First-principles data

* Zn6Sn5Sb12 [I-43m]: r2SCAN density 5.05 g/cm³, energy above competing phases 121 meV/atom, cohesive energy 2.41 eV/atom
* ZnO [P63mc]: r2SCAN density 5.70 g/cm³, energy above competing phases -964 meV/atom, cohesive energy 3.76 eV/atom [measured: ZnO (wurtzite, P63mc): cohesive energy 3.76 eV per atom; ZnO (zincite, P63mc): density 5.61 g/cm³]
* La2BiOF [I-4m2, tetragonal]: r2SCAN density 7.67 g/cm³, energy above competing phases 67 meV/atom, cohesive energy 5.73 eV/atom
* LiLu4MgPt4Bi5 [P3m1, trigonal]: r2SCAN density 11.47 g/cm³, energy above competing phases 55 meV/atom, cohesive energy 4.58 eV/atom, states at Fermi level 0.028 per eV per atom